r2SCAN+rVV10 predicts that SnHf2C MAX phase has a hyperbolic bandwidth of 0.00 eV, a chroma C* of 2, a L* value of 74, an a* value of 1, a b* (yellowness/blueness) of -2 and a lowest of the three principal plasma energies of 3.99 eV.
r²SCAN predicts that CuY in Pm-3m, No. 221 has a hyperbolic bandwidth of 0.00 eV, a chroma C* of 7, a L* value of 68, an a* value of 5, a b* (yellowness/blueness) of 5 and a lowest of the three principal plasma energies of 5.35 eV.
r²SCAN gives Sn4RuLi in I4/mcm, No. 140 a hyperbolic bandwidth of 0.00 eV, a chroma C* of 1, a L* value of 78, an a* value of 0.00, a b* (yellowness/blueness) of -1 and a lowest of the three principal plasma energies of 2.94 eV.
r²SCAN predicts that AuLiAs in F-43m, No. 216 has a hyperbolic bandwidth of 0.00 eV, a chroma C* of 43, a L* value of 78, an a* value of 4, a b* (yellowness/blueness) of 42 and a lowest of the three principal plasma energies of 6.18 eV.
r2SCAN+rVV10 gives CoSeBr in Pmmn, No. 59 a hyperbolic bandwidth of 0.00 eV, a chroma C* of 1, a L* value of 67, an a* value of 1, a b* (yellowness/blueness) of 0.00 and a lowest of the three principal plasma energies of 0.43 eV.
r2SCAN+rVV10 gives ZnCa2SiI in R3m, No. 160 a hyperbolic bandwidth of 0.00 eV, a chroma C* of 7, a L* value of 68, an a* value of -3, a b* (yellowness/blueness) of -7 and a lowest of the three principal plasma energies of 1.49 eV.
r²SCAN gives TiYGe in P4/nmm, No. 129 a hyperbolic bandwidth of 0.00 eV, a chroma C* of 5, a L* value of 74, an a* value of 3, a b* (yellowness/blueness) of -5 and a lowest of the three principal plasma energies of 1.72 eV.
r²SCAN predicts that MoTiP2 in P-6m2, No. 187 has a hyperbolic bandwidth of 0.00 eV, a chroma C* of 2, a L* value of 78, an a* value of 2, a b* (yellowness/blueness) of -1 and a solar-weighted absorptance of a planar surface of 47 %.